Computed values

Pd8Cu2Se (Immm) was studied in r²SCAN, where its reflectance at a wavelength of 450 nm equals 56 %, its reflectance at a wavelength of 550 nm equals 58 %, its reflectance at a wavelength of 633 nm equals 60 % and its reflectance at a wavelength of 650 nm equals 61 %. Within r²SCAN, BaNiIn (C2/m) is found to have a reflectance at a wavelength of 450 nm of 46 %, a reflectance at a wavelength of 550 nm of 49 %, a reflectance at a wavelength of 633 nm of 54 % and a reflectance at a wavelength of 650 nm of 54 %. Within r²SCAN, CaPdAu5 (I-4m2) is found to have a reflectance at a wavelength of 450 nm of 55 %, a reflectance at a wavelength of 550 nm of 60 %, a reflectance at a wavelength of 633 nm of 62 % and a reflectance at a wavelength of 650 nm of 64 %. Within r²SCAN, BaIn2Sn8 (C2/m) is found to have a reflectance at a wavelength of 450 nm of 71 %, a reflectance at a wavelength of 550 nm of 72 %, a reflectance at a wavelength of 633 nm of 72 % and a reflectance at a wavelength of 650 nm of 72 %. Within r²SCAN, CoGe2 (Fm-3m) is found to have a reflectance at a wavelength of 450 nm of 48 %, a reflectance at a wavelength of 550 nm of 49 %, a reflectance at a wavelength of 633 nm of 45 % and a reflectance at a wavelength of 650 nm of 46 %. Within r²SCAN, La3Cu7Si4 (C2/m) is found to have a reflectance at a wavelength of 450 nm of 50 %, a reflectance at a wavelength of 550 nm of 51 %, a reflectance at a wavelength of 633 nm of 50 % and a reflectance at a wavelength of 650 nm of 51 %. Within r²SCAN, Y6CuS5 (C2/m) is found to have a reflectance at a wavelength of 450 nm of 31 %, a reflectance at a wavelength of 550 nm of 52 %, a reflectance at a wavelength of 633 nm of 57 % and a reflectance at a wavelength of 650 nm of 58 %. Ir (P4_2/mnm) was studied in r²SCAN, where its reflectance at a wavelength of 450 nm equals 70 %, its reflectance at a wavelength of 550 nm equals 74 %, its reflectance at a wavelength of 633 nm equals 74 % and its reflectance at a wavelength of 650 nm equals 75 %.